DFT results

r2SCAN+rVV10 gives one Cl atom interacting with a free-standing 1H-WS2 monolayer containing one V_S on its top face (where it lands from above) a wavenumber of the guest's highest vibration in the harmonic approximation (sheet immobilised) of 275 cm⁻¹, a wavenumber of the guest's 2nd highest vibration in the harmonic approximation (sheet immobilised) of 261 cm⁻¹ and a 3rd largest harmonic wavenumber from the guest-only partial Hessian (sheet fixed) of 194 cm⁻¹.
HSE06 gives S on C's site in C (Fd-3m) (charge +1, spin 1/2, about C3v symmetry, nucleus: S with 4 C at 1.69 to 1.82 Å, part of the defect and with the most spin) (remark: the isotropic part lacks core polarization) an isotropic ³³S hyperfine constant of 62.8 MHz and a dipolar part T of the ³³S hyperfine tensor (A∥ = A_iso + 2T) of 34.1 MHz.